{"compound": "chalcopyrite CuAlS2", "space_group": "I-42d", "experiment": "band gap 3.5 eV (chalcopyrite, direct)", "method": "HSE06 hybrid DFT", "computed direct band gap [eV]": 3.14}
{"compound": "Sc3Cu4Si2B2", "space_group": "Immm", "method": "r2SCAN meta-GGA", "ΔH_f [eV/atom]": -0.46}
{"compound": "Nb3Mo2N6", "space_group": "P-6m2", "method": "GGA-PBE", "net spin moment [μ_B/atom]": 0.00}
{"compound": "Mn3CrS4", "space_group": "C2/c", "method": "r2SCAN meta-GGA", "net spin moment [μ_B/atom]": 0.00}
{"compound": "LiMnP2O7", "space_group": "P2_1", "method": "r2SCAN+U", "net spin moment [μ_B/atom]": 0.36}
{"compound": "Pb6Te5I2", "space_group": "P1", "method": "GGA-PBEsol", "ΔH_f [eV/atom]": -0.39}
{"compound": "KRuO3", "space_group": "Cmcm", "method": "r2SCAN meta-GGA", "mass density [g cm⁻³]": 4.67, "E_coh [eV/atom]": 4.46}
{"compound": "Mn6RuOs", "space_group": "R-3m", "method": "r2SCAN meta-GGA", "shear modulus of elasticity [GPa]": 49, "Young modulus [GPa]": 132}
{"compound": "KSi2N3", "space_group": "C2/c", "method": "HSE06 hybrid DFT", "computed direct band gap [eV]": 5.27}
{"compound": "SrLaFeTcO6", "space_group": "P21", "method": "r2SCAN meta-GGA", "ΔH_f [eV/atom]": -2.60}
{"compound": "AuTeBr7", "space_group": "P-1", "method": "r2SCAN+rVV10", "decomposition energy (negative if stable) [meV/atom]": 10}
{"compound": "B8 BeSe", "experiment": "BeSe (F-43m): cohesive energy 725 kJ/mol (heats of formation)", "method": "diffusion Monte Carlo on cohesion (with LDA's fixed nodes)", "atomisation energy per atom calculated with diffusion QMC [eV/atom]": 3.37}